Simulation summary

Q: What does PET-OMat-S (machine-learned potential) give for Na₂HfMoO₆ (space group R3, #146) (+1.5% uniaxial strain along [1-100])?
A: The E_strain is 0.824 meV/atom and the σ (uniaxial, tension positive) is 2.320 GPa.

Task: estimate the PBE result for a sheet of manganese thiogallate (+1.5% biaxial strain in its plane) (remark: doubtful).
Answer: work function Φ 5.66 eV